Simulation summary

We ran SOGGA on KInCl3 (R-3) and found that its mean electronic relative permittivity is 3.556 and its long-wavelength refractive index (mean over directions) is 1.886.